Simulation summary

MACE-MPA-0 (machine-learned potential) predicts that SnSi11 (space group Cm) (at 2 GPa) has a V/N of 22.4 Å³ per atom.